- parallel bilayer of boron phosphide on WS2 midway between AbA Bc and AbA Ca stacking, sites lettered from the bottom, anions in capitals, strained to a common lattice: HSE06-D3(BJ) on r2SCAN+rVV10 geometries (remark: not checked against measurements; sensitive to the layer spacing, which this method didn't relax) energy relative to AbA Bc stacking 35.61 meV per unit cell